compound  case  functional  remark  result
wurtzite-type AlN with boron substituted on 8.33% and yttrium on 8.33% of the cation sites  stress-free, one quasi-random Al40B4Y4N48 cell, lowest unconstrained path found for polarization reversal in 48 formula units  HSE06 on r2SCAN+rVV10 geometries  -  calculated band gap (at the transition state) 4.14 eV
strontium-doped Hf<sub>0.5</sub>Zr<sub>0.5</sub>O<sub>2</sub> in the polar Pca2_1 phase, Sr on 3.12% of cation sites with compensating V_O on 1.56% of O sites  clamped to the polar phase's (001) plane at +1% biaxial strain, in its own lowest orientation, one quasi-random Zr16Hf15SrO63 cell  HSE06 on r2SCAN+rVV10 geometries  not checked against measurements  calculated band gap (counting any defect levels) 5.17 eV
zinc-blende-type ZnS alloyed with Ca at a cation fraction of 16.7%  stress-free, one quasi-random Zn40Ca8S48 cell  PBEsol  the same calculation in HSE06 missed its lab check  calculated band gap (counting any defect levels) 2.18 eV
polar orthorhombic (Pca21) ZrO2 with La on 6.25% of the cation sites and compensating vacancies on 1.56% of the O sites  clamped to the polar phase's (001) plane at +3% biaxial strain, in its own lowest orientation, one quasi-random Zr30La2O63 cell  LDA  not checked against measurements  calculated band gap (counting any defect levels) 3.42 eV
wurtzite-type AlN with magnesium substituted on 8.33% and silicon on 8.33% of the cation sites  (0001) film at -1% biaxial strain, one quasi-random Al40Mg4Si4N48 cell, uniform polarization reversal through the layered hexagonal structure  HSE06 on r2SCAN+rVV10 geometries  -  calculated band gap (at the transition state) 4.62 eV
indium-doped HfO<sub>2</sub>, antipolar orthorhombic phase (Pbca), 6.25% of cation sites doped, 1.56% of oxygen sites vacant as compensation  clamped to the polar phase's (001) plane at 0% biaxial strain, in its own lowest orientation, one quasi-random Hf30In2O63 cell  PBEsol  not checked against measurements  calculated band gap (counting any defect levels) 3.71 eV
polar orthorhombic (Pca21) Hf0.5Zr0.5O2  (011) film at +2% biaxial strain, one quasi-random Hf16Zr16O64 cell, lowest unconstrained path found for polarization reversal in 32 formula units  HSE06 on r2SCAN+rVV10 geometries  -  calculated band gap (at the transition state) 5.68 eV
antipolar orthorhombic Pbca HfO<sub>2</sub> with cation fractions of 3.12% aluminum and 3.12% phosphorus  stress-free, one quasi-random Hf30AlPO64 cell  LDA  not checked against measurements  calculated band gap (counting any defect levels) 3.99 eV
layered hexagonal (held flat) AlN with O on 6.25% of the anion sites and compensating vacancies on 2.08% of the cation sites  clamped to the wurtzite phase's (0001) plane at -3% biaxial strain, Al47N45O3 cell  PBEsol  the same calculation in HSE06 missed its lab check  calculated band gap (counting any defect levels) 3.67 eV
wurtzite GaN with Zn on 8.33% of the cation sites and Ge on 8.33% of the cation sites  stress-free, one quasi-random Ga40Zn4Ge4N48 cell  HSE06 on r2SCAN+rVV10 geometries  this method missed its lab check  calculated band gap (counting any defect levels) 2.66 eV
parallel bilayer of GaSe-type InTe in AbbA BccB stacking  sites lettered from the bottom, anions in capitals  HSE06 on r2SCAN+rVV10 geometries  not checked against measurements  calculated band gap 1.73 eV
HfO<sub>2</sub> (tetragonal, P42/nmc) with 3.12% of the anions replaced by S  stress-free, Hf32O62S2 cell  HSE06  not checked against measurements; the tetragonal cell is distorted, and is tetragonal only on average  calculated band gap (counting any defect levels) 4.94 eV
bilayer MgBr<sub>2</sub> (antiparallel, AbC AcB stacking)  sites lettered from the bottom, anions in capitals  rev-vdW-DF2  not checked against measurements  calculated band gap 4.54 eV
polar orthorhombic (Pca21) ZrO2 with Mg on 3.12% of the cation sites and Ta on 6.25% of the cation sites  stress-free, one quasi-random Zr29Ta2MgO64 cell, uniform polarization reversal with oxygen crossing the cation planes, through Pbcm  HSE06 on r2SCAN+rVV10 geometries  -  calculated band gap (at the transition state) 5.19 eV
PbTiO<sub>3</sub> perovskite  (110) film at +2% biaxial strain, space group P1  DD-PBE0 on r2SCAN+rVV10 geometries  not checked against measurements  calculated band gap 3.13 eV
ZrO<sub>2</sub> with the monoclinic P21/c structure, Al acceptors on 12.5% of the cation sublattice, O-site vacancies (3.12%) providing charge compensation  clamped to the polar phase's (001) plane at -2% biaxial strain, in its own lowest orientation, one quasi-random Zr28Al4O62 cell  HSE06 on r2SCAN+rVV10 geometries  not checked against measurements  calculated band gap (counting any defect levels) 5.18 eV